{"formula": "MoO2Br2 adsorbed on O-precovered (11.8 nm⁻²) Si-terminated Mo3Si(110)", "case": "lateral cell area: 1.35 nm²", "xc": "r2SCAN+rVV10//rev-vdW-DF2", "remark": "the same calculation in rev-vdW-DF2 missed its lab check on clean surfaces; the surface itself rearranges; the layer rearranges into a higher form than its reference, and a lower one may exist; it may split as it lands; the layer has a lower arrangement that the search missed", "adsorption energy relative to that on the clean surface (positive = destabilized) [eV]": 0.76}
{"formula": "GaAl3P4", "sg": "P-43m", "case": "Si on P's site, an ordered alloy", "xc": "DD-RSH-CAM", "remark": "this method missed its lab check on levels", "emission linewidth at 300 K for electron capture by the 0 charge state [eV]": 0.34}
{"formula": "YAl3N4", "sg": "Cm", "case": "Sr on Al's site, an ordered alloy, on the 2a site with 4 N neighbours at a mean 1.96 Å", "xc": "DD-RSH-CAM", "remark": "a lower state may be missing; a further charge may be stable; this method missed its lab check", "most positive thermodynamically stable charge state [e]": 1, "q_min (lowest stable charge state) [e]": -1}
{"formula": "ZnTe", "case": "substitutional Ga on the Zn site, q = +1, n_def = 1 × 10²⁰ cm⁻³, no scattering by free carriers", "xc": "PBEsol (partly with r2SCAN force constants) + T-matrix and Boltzmann transport", "remark": "the same calculation in r2SCAN missed its lab check on dopants that give free carriers; the defect's scattering is probably a little low", "lattice thermal conductivity κL at 300 K for a boundary mean free path of 20 nm [W/(m·K)]": 2.79, "lattice thermal conductivity κL at 300 K for a boundary mean free path of 100 nm [W/(m·K)]": 6.04, "lattice thermal conductivity κL at 300 K for a boundary mean free path of 1000 nm [W/(m·K)]": 12.8}
{"formula": "Si(100)-(2×1), with one Cl on each dimer atom, after 3.4 exchanges per nm² of Cl for F", "case": "one impact of a neutral 25 eV Ar atom, incident along the normal, aimed at a point 0.1 Å from the highest Si atom, on a line that passes 0.58 Å from F 1.5 Å above the top and 0.10 Å from Si at the top, slab at 0 K, at the moment of the greatest force on the projectile", "xc": "r2SCAN+rVV10 on r2SCAN geometries", "remark": "not checked against measurements; one trajectory, not a mean", "potential energy U, with U = 0 for the slab at rest and the projectile infinitely far away [eV]": 8.60}
{"formula": "H_i in a-In-Sn-O (In:Sn = 9:1)", "case": "structure 4, 153 atoms per cell", "xc": "r2SCAN + transition-state theory", "remark": "a learned potential made the glass; the activation energy is too high, to judge by measurements on In-Ga-Zn oxides", "lg(D / cm² s⁻¹) at 100 °C for q = +1": -17.7, "lg(D / cm² s⁻¹) at 200 °C for q = +1": -14.5, "lg(D / cm² s⁻¹) at 300 °C for q = +1": -12.5, "lg(D / cm² s⁻¹) at 400 °C for q = +1": -11.0}
{"formula": "a-HfO2-coated a-In2O3", "case": "O atom (bonded to 1 N at 1.22 Å and 1 In at 2.39 Å with an angle of 114°; bonded to the added N; 1.6 Å into the amorphous In2O3 from the interface) at an O vacancy with 2 N in place of 2 O beside it (charge +6; 0.7 Å into the amorphous In2O3 from the interface) in a stack", "xc": "HSE06 ΔSCF", "remark": "atoms' shifts narrowly missed their lab check; one small model of the interface; includes a wider rearrangement of the stack; an unsure alignment; atoms move off their sites; the defect has rebonded away from its first site", "O 1s binding energy shift relative to the average inside the defect-free amorphous In2O3 [eV]": 3.69}
{"formula": "pristine AlN(10-10)", "case": "surface N atom (bonded to 3 Al, and to Si of the adsorbate; level with the adsorbate-free surface's top heavy atom; one of 2 alike) beside reacted Si2H6 (split into H4Si2 (on N) and 2 × H (on Al)), adsorbate coverage of 1.08 per nm²", "xc": "PBEsol ΔSCF on r2SCAN+rVV10 geometries", "remark": "its lab check passed, but had no case like this; other products may be lower", "N 1s binding energy (referenced to the vacuum level of the adsorbate-free surface, calibrated to one measured line) [eV]": 402.36, "N 1s binding energy shift relative to the substrate peak [eV]": 1.00}
{"formula": "HfZrO4", "sg": "Pc", "case": "F on O's site next to interstitial H, on the O site with 1 Hf + 2 Zr neighbours at a mean 2.11 Å, net spin 0 μB at charge +2 and 1 μB at charge +1", "xc": "HSE06", "remark": "one charge is never the lowest (negative U); the pair isn't bound at some charges", "configuration-coordinate difference ΔQ between the q = +2 and q = +1 equilibrium geometries [amu^½ Å]": 2.07, "largest shift in atomic position between the relaxed +2 and +1 charge states [Å]": 0.20}
{"formula": "rutile MgF2", "sg": "No. 136", "case": "substitutional vanadium on the Mg site, μi = μi(pure element) for every species", "xc": "r2SCAN with HSE06 band edges", "remark": "not checked against measurements", "formation energy (EF = Eg/2) [eV]": 2.06, "lowest-formation-energy charge state at midgap [e]": 1}
{"formula": "amorphous InGaZnO_x (In/Ga/Zn molar ratio 5/1/6)", "case": "O atom (bonded to 2 In and 1 Zn at 1.90 to 2.14 Å), pristine, quenched model 5", "xc": "HSE06 on r2SCAN geometries", "remark": "such values missed their lab check; a learned potential made the glass", "nuclear quadrupole coupling constant C_Q of ¹⁷O [MHz]": 2.88}
{"formula": "3C-SiC", "case": "substitutional Au on the Si site, 3C polytype, charge +1, spin 1, about C1 symmetry, nucleus: C with 3 Si at 1.86 to 1.87 Å and 1 Au at 2.12 Å, with the most spin", "xc": "PBEsol on HSE06 geometries", "remark": "the ground state is unsure", "¹³C isotropic hyperfine parameter a_iso [MHz]": 11.2, "b(¹³C) (where A∥ = a + 2b) [MHz]": 12.9, "N↑ − N↓ in the atom's Voronoi cell [electrons]": 0.304}